Calculated properties

Within r²SCAN+rVV10, YAlTe (P4/nmm) is found to have a magnetisation of 0.00 T and a size of the spin polarisation at Fermi level of 0.0 %. NiAs-type titanium monotelluride was studied in r²SCAN+rVV10 (remark: the magnetic order is undecided), where its magnetisation equals 0.02 T, its size of the spin polarisation at Fermi level equals 5 % and its lead of parallel spins over the best other order equals 0.0 meV per magnetic atom.